Relaxed structures from a DFT study of P on S's site at the perfect screw dislocation in ZnS (F-43m)

They can include metastable forms and reference structures, such as a clean host or a free molecule. Learned potentials proposed many of the starting structures, and made any amorphous part.

The defect in the dipole's cell (PS287Zn288, charge -1), relaxed in r2SCAN:
576
Lattice="20.1315 -18.6379 1.9058 19.5898 18.6379 -1.9058 0 0 15.2456" pbc="T T T"
Zn 13.947 9.659 -0.685
Zn 27.183 9.742 -0.747
Zn 24.976 6.634 -0.649
S 24.978 8.969 -0.601
S 13.948 11.977 -0.634
S 22.776 5.848 -0.535
Zn 18.359 6.575 -0.527
S 18.361 8.906 -0.537
Zn 20.555 9.705 -0.51
S 20.548 12.036 -0.394
Zn 16.13 12.781 -0.434
Zn 22.739 12.833 -0.431
S 16.098 15.097 -0.184
S 22.698 15.163 -0.205
Zn 18.269 15.906 -0.131
S 1.885 -0.383 0.164
Zn 37.173 0.347 0.243
Zn 4.06 0.426 0.215
S 35.009 -0.454 0.329
Zn 11.922 -2.745 0.399
S 8.471 -0.35 0.408
S 4.033 2.75 0.443
S 29.634 -3.447 0.502
Zn 6.221 3.538 0.617
Zn 32.723 3.432 0.657
S 6.225 5.865 0.664
Zn 29.644 -5.757 0.762
S 30.485 2.757 0.84
S 32.71 5.787 0.788
Zn 30.444 0.444 0.921
Zn 8.433 6.614 0.884
Zn 10.632 9.728 0.943
Zn 28.293 6.611 1.025
Zn 9.794 -5.765 1.127
S 10.656 2.68 1.065
S 12.851 5.781 1.12
S 28.287 8.953 1.132
Zn 10.637 0.353 1.158
S 26.083 5.865 1.242
S 15.057 8.879 1.234
S 7.591 -6.556 1.308
Zn 12.866 3.446 1.268
Zn 26.088 3.53 1.296
Zn 15.056 6.552 1.281
Zn 23.866 9.735 1.321
S 9.809 -3.43 1.361
S 17.285 2.679 1.445
S 19.471 5.812 1.385
Zn 21.667 6.609 1.373
S 21.668 8.943 1.388
Zn 17.25 9.674 1.366
Zn 31.767 -2.65 1.51
S 28.247 -0.344 1.498
S 23.89 2.749 1.465
Zn 19.479 3.48 1.493
S 17.246 12 1.465
S 23.861 12.069 1.452
Zn 19.432 12.804 1.524
Zn 5.29 -2.665 1.635
S 15.129 -0.46 1.569
S 21.737 -0.385 1.74
Zn 17.316 0.35 1.657
Zn 23.924 0.421 1.69
Zn 21.574 15.937 1.731
S 19.395 15.129 1.75
S 19.662 -3.512 2.057
Zn 15.257 -2.765 2.073
Zn 21.849 -2.704 2.076
S 5.171 -0.358 2.103
S 38.311 -0.414 2.121
Zn 0.765 0.39 2.093
S 26.285 -3.447 2.219
Zn 19.745 -15.159 2.321
S 17.517 -6.638 2.346
Zn 19.708 -5.839 2.286
S 13.085 -3.558 2.31
Zn 28.475 -2.604 2.274
Zn 33.777 0.282 2.305
Zn 7.34 0.45 2.317
S 17.56 -15.955 2.37
S 19.745 -12.824 2.428
Zn 21.937 -12.028 2.44
S 21.941 -9.695 2.423
Zn 17.522 -8.969 2.446
S 24.13 -6.57 2.356
Zn 15.321 -12.088 2.536
Zn 24.139 -8.9 2.489
Zn 26.335 -5.777 2.465
P 31.656 -0.549 2.51
S 33.844 2.662 2.521
S 7.336 2.768 2.534
S 15.326 -9.752 2.579
Zn 13.106 -5.875 2.553
S 28.56 -9.692 2.678
S 30.762 -6.585 2.719
Zn 31.607 6.577 2.722
Zn 29.405 3.491 2.826
S 9.541 5.816 2.82
Zn 10.902 -8.921 2.865
Zn 9.539 3.483 2.926
S 29.396 5.833 2.908
S 11.739 8.914 2.881
S 10.902 -6.583 2.987
Zn 11.746 6.584 2.998
Zn 13.95 9.65 3.131
Zn 27.183 9.742 3.065
Zn 32.973 -5.881 3.174
Zn 6.471 -5.786 3.245
S 11.807 -0.521 3.215
S 13.97 2.65 3.206
S 27.192 2.771 3.194
S 16.163 5.776 3.203
Zn 24.977 6.634 3.162
S 24.978 8.97 3.21
S 13.955 11.966 3.187
Zn 16.168 3.444 3.329
S 22.777 5.848 3.276
Zn 18.36 6.574 3.284
S 18.362 8.905 3.274
Zn 20.555 9.705 3.301
S 32.966 -3.595 3.421
Zn 8.592 -2.621 3.421
Zn 13.983 0.309 3.425
Zn 27.198 0.441 3.426
S 20.59 2.717 3.411
Zn 22.784 3.515 3.367
S 20.549 12.035 3.416
Zn 16.135 12.774 3.377
Zn 22.74 12.834 3.38
S 6.423 -3.448 3.491
S 18.439 -0.419 3.593
S 25.014 -0.357 3.622
Zn 20.627 0.388 3.623
S 16.11 15.091 3.628
S 22.699 15.163 3.606
Zn 35.103 -2.756 3.654
Zn 18.279 15.904 3.681
Zn 18.551 -2.737 3.941
S 16.37 -3.545 3.998
S 22.965 -3.476 4.011
S 1.886 -0.382 3.975
Zn 4.062 0.428 4.027
Zn 25.157 -2.664 4.073
Zn 37.181 0.35 4.063
S 20.866 -15.919 4.213
S 20.82 -6.603 4.205
Zn 16.408 -5.869 4.248
Zn 23.015 -5.803 4.239
Zn 11.922 -2.745 4.21
S 35.018 -0.451 4.154
S 8.472 -0.349 4.22
Zn 16.433 -15.191 4.299
Zn 23.052 -15.119 4.258
S 23.051 -12.788 4.348
Zn 18.631 -12.063 4.341
S 18.635 -9.729 4.35
Zn 20.829 -8.934 4.322
S 29.662 -3.434 4.341
S 4.034 2.752 4.255
S 16.439 -12.85 4.423
S 25.251 -9.669 4.411
S 14.218 -6.651 4.447
S 27.452 -6.559 4.403
Zn 30.572 0.27 4.446
Zn 32.71 3.43 4.444
Zn 6.222 3.54 4.428
Zn 25.247 -11.999 4.462
Zn 14.217 -8.982 4.499
S 6.226 5.868 4.476
Zn 27.457 -8.891 4.555
Zn 29.658 -5.753 4.579
S 32.709 5.782 4.6
S 12.009 -9.718 4.74
S 30.512 2.657 4.667
Zn 8.434 6.618 4.695
Zn 28.292 6.616 4.841
Zn 10.636 9.728 4.755
Zn 9.794 -5.764 4.939
S 10.656 2.681 4.877
S 12.851 5.782 4.931
S 28.286 8.955 4.946
Zn 10.637 0.354 4.969
S 7.591 -6.556 5.119
Zn 12.865 3.447 5.079
Zn 26.084 3.536 5.106
S 26.081 5.869 5.056
Zn 15.056 6.55 5.094
S 15.059 8.876 5.051
Zn 23.866 9.735 5.132
S 9.809 -3.43 5.172
S 19.471 5.812 5.196
Zn 21.667 6.61 5.183
S 21.668 8.943 5.2
Zn 17.253 9.671 5.179
Zn 31.787 -2.712 5.278
S 28.345 -0.335 5.326
S 17.284 2.68 5.256
S 23.888 2.751 5.278
Zn 19.478 3.48 5.303
S 17.25 11.998 5.279
S 23.86 12.069 5.264
Zn 19.435 12.802 5.336
Zn 5.292 -2.664 5.446
S 15.129 -0.46 5.38
Zn 17.316 0.35 5.468
Zn 23.918 0.424 5.508
Zn 21.577 15.936 5.543
S 21.734 -0.384 5.554
S 19.399 15.127 5.563
S 19.662 -3.512 5.87
Zn 15.257 -2.765 5.885
Zn 21.849 -2.703 5.888
S 5.173 -0.357 5.914
S 38.319 -0.416 5.937
Zn 0.772 0.392 5.906
S 26.28 -3.448 6.029
Zn 19.749 -15.156 6.133
Zn 19.708 -5.838 6.097
S 13.085 -3.558 6.122
Zn 28.451 -2.597 6.082
Zn 33.836 0.299 6.091
Zn 7.341 0.451 6.128
S 17.564 -15.952 6.182
S 19.747 -12.822 6.24
S 21.942 -9.694 6.235
S 17.517 -6.638 6.158
S 24.133 -6.568 6.167
Zn 15.32 -12.091 6.344
Zn 21.939 -12.026 6.252
Zn 17.522 -8.97 6.258
Zn 24.14 -8.899 6.3
Zn 26.338 -5.78 6.276
S 31.658 -0.506 6.341
S 33.829 2.651 6.324
S 7.337 2.769 6.346
S 15.326 -9.754 6.391
Zn 13.106 -5.875 6.364
S 28.563 -9.688 6.489
S 30.766 -6.582 6.534
Zn 31.603 6.574 6.529
Zn 29.409 3.468 6.591
S 9.542 5.818 6.631
Zn 10.902 -8.921 6.676
Zn 9.54 3.485 6.737
S 29.397 5.816 6.712
S 11.74 8.917 6.693
S 10.902 -6.582 6.799
Zn 11.747 6.585 6.809
Zn 13.947 9.665 6.937
Zn 27.182 9.743 6.877
Zn 32.969 -5.858 6.97
S 11.806 -0.521 7.026
S 13.969 2.65 7.018
S 27.194 2.77 7
S 16.164 5.776 7.016
Zn 24.974 6.637 6.974
S 24.976 8.972 7.022
S 13.948 11.988 6.987
Zn 6.471 -5.786 7.057
Zn 16.167 3.444 7.14
S 22.775 5.85 7.088
Zn 18.36 6.574 7.095
S 18.362 8.905 7.088
Zn 20.556 9.704 7.113
S 32.946 -3.55 7.205
Zn 8.591 -2.62 7.233
Zn 13.983 0.31 7.236
Zn 27.21 0.443 7.212
S 20.588 2.717 7.223
Zn 22.781 3.518 7.178
S 20.549 12.035 7.23
Zn 16.136 12.774 7.186
Zn 22.74 12.833 7.192
S 6.423 -3.448 7.303
S 18.438 -0.42 7.405
S 25.027 -0.356 7.428
Zn 20.624 0.389 7.436
S 16.104 15.094 7.433
S 22.699 15.162 7.42
Zn 35.114 -2.762 7.451
Zn 18.278 15.902 7.49
S 16.37 -3.546 7.809
S 22.967 -3.475 7.823
Zn 18.55 -2.738 7.753
S 1.89 -0.383 7.788
Zn 4.064 0.428 7.838
Zn 25.159 -2.662 7.888
Zn 37.176 0.349 7.867
S 20.868 -15.918 8.026
S 20.821 -6.603 8.016
Zn 11.921 -2.745 8.021
S 34.998 -0.457 7.953
S 8.472 -0.349 8.031
Zn 16.43 -15.2 8.105
Zn 23.053 -15.118 8.071
Zn 20.828 -8.935 8.133
Zn 16.407 -5.87 8.059
Zn 23.016 -5.803 8.05
S 4.034 2.752 8.067
S 16.434 -12.859 8.234
S 23.052 -12.787 8.16
Zn 18.628 -12.068 8.152
S 18.633 -9.732 8.161
S 25.253 -9.667 8.223
S 27.455 -6.555 8.215
S 29.666 -3.424 8.154
Zn 6.222 3.54 8.24
Zn 25.248 -11.997 8.274
Zn 14.215 -8.984 8.309
S 14.217 -6.653 8.259
Zn 30.509 0.348 8.339
Zn 32.721 3.437 8.259
S 6.226 5.867 8.288
Zn 27.459 -8.889 8.367
Zn 29.661 -5.749 8.392
S 32.708 5.782 8.41
S 30.51 2.684 8.469
Zn 8.435 6.617 8.507
S 12.008 -9.722 8.552
Zn 28.292 6.609 8.642
Zn 10.634 9.727 8.567
S 10.657 2.681 8.687
S 12.852 5.783 8.743
Zn 9.794 -5.764 8.75
Zn 10.637 0.354 8.78
S 28.286 8.95 8.754
S 7.59 -6.555 8.931
Zn 12.866 3.447 8.891
Zn 26.083 3.535 8.911
S 26.08 5.868 8.865
Zn 15.055 6.556 8.904
S 15.055 8.885 8.857
Zn 23.864 9.736 8.944
S 9.809 -3.43 8.984
S 19.47 5.812 9.009
Zn 21.665 6.611 8.995
S 21.667 8.944 9.012
Zn 17.251 9.674 8.99
Zn 31.786 -2.729 9.111
S 28.334 -0.347 9.126
S 17.283 2.679 9.068
S 23.887 2.752 9.087
Zn 19.476 3.481 9.115
S 17.245 12.001 9.09
S 23.86 12.07 9.076
Zn 19.432 12.802 9.148
S 15.127 -0.46 9.191
Zn 5.291 -2.664 9.258
Zn 17.313 0.349 9.279
Zn 23.922 0.425 9.313
S 21.737 -0.384 9.362
S 19.392 15.127 9.376
Zn 21.573 15.935 9.355
S 19.662 -3.512 9.68
Zn 15.257 -2.766 9.696
Zn 21.848 -2.703 9.699
S 5.173 -0.358 9.726
S 38.313 -0.417 9.74
Zn 0.769 0.39 9.714
S 26.284 -3.446 9.84
Zn 19.745 -15.159 9.943
Zn 19.707 -5.839 9.908
S 13.084 -3.559 9.933
Zn 28.467 -2.62 9.923
Zn 33.844 0.303 9.906
Zn 7.341 0.451 9.94
S 17.556 -15.956 9.992
S 21.942 -9.695 10.046
S 17.517 -6.639 9.969
S 24.133 -6.568 9.978
S 19.744 -12.825 10.051
Zn 21.937 -12.028 10.063
Zn 17.521 -8.971 10.069
Zn 24.14 -8.9 10.112
Zn 26.338 -5.779 10.089
S 31.67 -0.516 10.105
S 33.827 2.651 10.137
Zn 15.321 -12.091 10.155
S 15.325 -9.755 10.202
Zn 13.105 -5.876 10.176
S 7.337 2.768 10.157
S 28.562 -9.688 10.301
S 30.765 -6.582 10.346
Zn 31.603 6.574 10.343
Zn 29.397 3.478 10.413
S 9.542 5.816 10.442
Zn 10.901 -8.923 10.487
Zn 9.54 3.483 10.548
S 29.395 5.82 10.521
S 11.74 8.915 10.504
S 10.902 -6.584 10.61
Zn 11.747 6.584 10.62
Zn 13.946 9.666 10.75
Zn 27.181 9.744 10.684
Zn 32.968 -5.864 10.787
S 11.806 -0.521 10.838
S 13.969 2.651 10.829
S 27.189 2.767 10.807
S 16.163 5.778 10.825
Zn 24.972 6.637 10.782
S 24.976 8.972 10.832
S 13.943 11.987 10.802
Zn 6.47 -5.785 10.868
S 22.774 5.85 10.898
Zn 18.359 6.575 10.908
S 18.361 8.906 10.898
Zn 20.555 9.705 10.925
S 32.948 -3.556 11.018
Zn 8.591 -2.62 11.044
Zn 13.983 0.31 11.048
Zn 27.209 0.442 11.028
S 20.586 2.717 11.033
Zn 16.167 3.445 10.952
Zn 22.778 3.518 10.986
S 20.548 12.035 11.041
Zn 16.13 12.778 11
Zn 22.739 12.833 11.004
S 6.422 -3.447 11.115
S 18.436 -0.421 11.215
S 25.026 -0.357 11.234
Zn 20.621 0.388 11.243
S 22.697 15.162 11.231
Zn 35.117 -2.761 11.264
S 16.093 15.095 11.252
Zn 18.268 15.903 11.304
S 16.369 -3.546 11.621
S 22.965 -3.476 11.633
Zn 18.55 -2.739 11.564
S 1.886 -0.384 11.597
Zn 4.062 0.426 11.649
Zn 25.156 -2.664 11.698
Zn 37.182 0.349 11.676
S 20.864 -15.92 11.837
S 20.819 -6.604 11.827
Zn 11.921 -2.745 11.833
S 35.008 -0.458 11.753
S 8.472 -0.349 11.843
Zn 16.431 -15.199 11.921
Zn 23.051 -15.12 11.882
Zn 20.827 -8.936 11.944
Zn 16.407 -5.871 11.871
Zn 23.015 -5.804 11.862
S 4.033 2.75 11.877
S 16.432 -12.86 12.046
S 23.05 -12.789 11.971
Zn 18.627 -12.068 11.964
S 18.632 -9.733 11.972
S 25.251 -9.669 12.034
S 27.453 -6.558 12.027
S 29.669 -3.427 11.961
Zn 25.247 -11.999 12.085
Zn 14.215 -8.984 12.121
S 14.217 -6.654 12.07
Zn 32.72 3.435 12.083
Zn 6.221 3.538 12.051
S 6.225 5.865 12.099
Zn 27.458 -8.89 12.18
Zn 29.659 -5.75 12.204
Zn 30.511 0.349 12.175
S 32.707 5.782 12.222
S 30.506 2.685 12.276
Zn 8.433 6.614 12.318
S 12.007 -9.723 12.362
Zn 28.287 6.62 12.45
Zn 10.633 9.724 12.379
S 10.656 2.68 12.499
Zn 9.794 -5.764 12.561
Zn 10.637 0.354 12.592
S 12.851 5.782 12.554
S 28.285 8.957 12.563
S 7.59 -6.555 12.741
Zn 12.866 3.447 12.703
Zn 26.075 3.537 12.719
S 26.079 5.869 12.673
Zn 15.055 6.554 12.714
S 15.056 8.882 12.667
S 9.809 -3.43 12.795
S 19.471 5.812 12.82
Zn 21.667 6.61 12.808
S 21.668 8.943 12.823
Zn 17.25 9.675 12.801
Zn 23.865 9.735 12.756
Zn 31.808 -2.712 12.931
S 28.33 -0.355 12.933
S 17.284 2.679 12.879
S 23.882 2.75 12.895
Zn 19.478 3.48 12.928
S 17.244 12.002 12.901
S 23.86 12.069 12.887
S 15.128 -0.46 13.003
Zn 19.43 12.804 12.959
Zn 5.29 -2.665 13.07
Zn 17.315 0.35 13.091
Zn 23.911 0.423 13.117
S 21.729 -0.387 13.17
S 19.392 15.129 13.186
Zn 21.571 15.936 13.166
S 19.662 -3.513 13.492
Zn 15.257 -2.765 13.508
Zn 21.849 -2.705 13.511
S 5.171 -0.358 13.538
Zn 0.768 0.389 13.525
S 26.278 -3.448 13.647
S 38.313 -0.417 13.551
Zn 19.707 -5.84 13.72
S 13.085 -3.559 13.745
Zn 28.468 -2.635 13.739
Zn 33.844 0.286 13.719
S 17.555 -15.956 13.805
Zn 19.744 -15.159 13.756
S 17.516 -6.64 13.78
S 24.129 -6.571 13.789
Zn 7.339 0.45 13.751
S 19.742 -12.826 13.863
Zn 21.936 -12.029 13.874
S 21.939 -9.697 13.857
Zn 17.521 -8.972 13.881
Zn 24.138 -8.902 13.923
Zn 26.334 -5.78 13.9
S 31.693 -0.541 13.878
Zn 15.321 -12.092 13.969
S 15.325 -9.755 14.014
Zn 13.106 -5.875 13.987
S 33.825 2.644 13.953
S 7.336 2.767 13.968
S 28.56 -9.692 14.112
S 30.761 -6.589 14.155
Zn 29.38 3.497 14.212
Zn 31.604 6.576 14.157
Zn 10.902 -8.921 14.298
S 9.541 5.815 14.254
S 29.39 5.837 14.326
S 11.739 8.913 14.316
S 10.902 -6.583 14.421
Zn 9.539 3.482 14.36
Zn 11.746 6.583 14.432
Zn 32.961 -5.859 14.606
S 11.807 -0.521 14.649
S 13.97 2.65 14.641
S 27.18 2.769 14.612
S 16.163 5.777 14.636
Zn 6.471 -5.786 14.68
Zn 27.184 0.445 14.817
S 20.589 2.716 14.846
Zn 16.168 3.444 14.763
Zn 22.783 3.515 14.802
S 32.929 -3.562 14.857
S 6.422 -3.448 14.926
Zn 8.591 -2.621 14.856
Zn 13.983 0.309 14.859
S 18.439 -0.42 15.027
S 25.005 -0.362 15.036
Zn 35.092 -2.751 15.087
Zn 20.626 0.387 15.058
S 16.37 -3.545 15.432
S 22.966 -3.477 15.445
Zn 18.551 -2.738 15.376
Zn 25.16 -2.667 15.511
S 20.865 -15.921 15.647
S 20.819 -6.605 15.638
Zn 16.425 -15.203 15.737
Zn 23.051 -15.121 15.693
Zn 16.408 -5.87 15.682
Zn 23.014 -5.805 15.674
S 23.049 -12.791 15.782
Zn 18.626 -12.069 15.776
S 18.632 -9.734 15.784
S 25.247 -9.673 15.845
Zn 20.827 -8.936 15.756
S 27.442 -6.568 15.837
S 16.432 -12.861 15.858
Zn 25.245 -12.002 15.896
Zn 14.216 -8.982 15.933
S 14.217 -6.652 15.881
Zn 27.453 -8.897 15.99
S 12.008 -9.719 16.173
